[Boltzmann equation in r2SCAN] antifluorite Na₂O: mean lattice thermal conductivity in r2SCAN at 300 K = 9.98 W/(m K)
[Boltzmann equation in r2SCAN] CuBe₂BS₄ (space group Pmn2₁), temperature: 300: mean lattice thermal conductivity in r2SCAN at 300 K = 17.8 W/(m K), lattice thermal conductivity in its worst direction at 300 K by the Boltzmann equation in r2SCAN = 16.06 W/(m K), ratio of the best direction's lattice thermal conductivity to the worst's at 300 K by the Boltzmann equation in r2SCAN = 1.21, mean width of the phonons, as a share of their frequency, at 300 K by the Boltzmann equation in r2SCAN = 0.8 %, share of the lattice thermal conductivity that is tunnelling between modes at 300 K by the Boltzmann equation in r2SCAN = 1 %